Zn<sub>6</sub>InGa<sub>12</sub> (space group #166) was studied in r2SCAN, where its spectral extent of optical hyperbolicity equals 0.00 eV and its absorptive part ε<sub>2</sub> of the interband dielectric function averaged from 800 to 2500 nm equals 109.
Sr<sub>3</sub>Fe<sub>2</sub>TeO<sub>9</sub> (space group #164) was studied in r²SCAN+U, where its average volume per atom equals 12.4 Å^3/atom.
Within r²SCAN shifted to the HSE06 gap, HfTaN<sub>3</sub> (space group #62) is found to have a calculated absorption threshold measured from the band-gap energy of 0.33 eV, an absorption threshold for vertical transitions at α = 10 μm⁻¹ of 1.67 eV, an absorption coefficient at 589 nm from direct transitions of 19 per μm and a photovoltaic efficiency limit of a 0.5 μm film from direct optical transitions of 13.7 %.
RbNa2NpO5 (space group Immm) was studied in HSE06, where its calculated band gap E<sub>g</sub> equals 3.11 eV.
Pd<sub>2</sub>GaTe (space group #14) was studied in r2SCAN, where its N(E<sub>F</sub>) equals 0.33 per eV per atom.
Li7USe6 (space group R3) was studied in r2SCAN, where its electron DOS effective mass equals 14 m_0, its effective DOS N<sub>c</sub> (T = 300 K) equals 1.3e+21 cm⁻³, its E(next same-spin CB) − E(lowest CB) equals 0.02 eV, its hole density-of-states effective mass equals 21 m_0, its effective density of states for holes at T = 300 K equals 2.5e+21 cm⁻³ and its energy separation to the next valence band of the same spin equals 0.17 eV.
LaSc<sub>2</sub>Pd<sub>2</sub> (space group #139) was studied in r2SCAN, where its wavelength of the reflectance dip equals 400 nm and its R<sub>min</sub> at the reflectivity dip equals 30 %.
Within HSE06, nickel(II) metavanadate (space group #136) is found to have a calculated lowest direct bandgap of 1.54 eV.